| compound | symmetry | system | theory | result |
|---|---|---|---|---|
| Ge2SeTe | - | free-standing 2D crystal, biaxial strain ε∥ = -1.5% | evGW0@PBEsol | calculated bandgap energy 0.62 eV |
| WMoCo8Al2 | P3m1 | - | SevenNet-l3i5 (machine-learned potential) | G_Hill 52.40 GPa; Hill-averaged Young's modulus 144.7 GPa; elastic stiffness constant C11 314.5 GPa; elastic stiffness constant C12 146.6 GPa; elastic stiffness constant C13 142.7 GPa; elastic stiffness constant C33 326.8 GPa |